Simulation summary

crystal & symmetry & case & theory & calculated bandgap [eV] & expt. \\
\hline
zinc telluride & F-43m, cubic & uniaxial strain ε = +3% along [111] & HSE06@PBE & 2.00 & unstrained ZnTe (F-43m): band gap 2.26 eV (298 K) \\
antifluorite magnesium silicide & - & (110) in-plane biaxial strain of +1%, no out-of-plane cell relaxation & DFT-r2SCAN & 0.42 & unstrained Mg2Si (antifluorite, Fm-3m): band gap 0.77 eV (0 K) \\
WMo3N4 & P-6m2 & - & DFT-PBE & 0.00 & - \\
zinc-blende beryllium sulphide & - & uniaxial strain ε = +1.6% along [111] & DFT-PBEsol & 2.89 & unstrained BeS (F-43m): band gap 5.5 eV \\